r2SCAN+U run on CaNi2O4 (Pbcm) finished: electron effective mass m* = 0.98 m₀